DFT results

With transition-state theory on optB88-vdW//r2SCAN+rVV10, we obtain for tetrakis(dimethylamido)zirconium adsorbed on a full inhibitor layer of acetic acid (bound by AcOH + OH* → C2H3O2* + H2O; 3.4 per nm²) on amorphous SiO2 surface bearing 4.1 OH groups per nm² (1.45 nm² cell) (remark: not checked against measurements; one patch of a glass that a learned potential made; the slab has a lower form; with estimated vibrations) an Arrhenius Ea for molecular desorption at 250 °C of 1.18 eV, a log10 of the molecular desorption rate constant in s⁻¹ at 150 °C of 8.1, a log10 of the molecular desorption rate constant in s⁻¹ at 250 °C of 10.8 and a log10 of the molecular desorption rate constant in s⁻¹ at 350 °C of 12.6.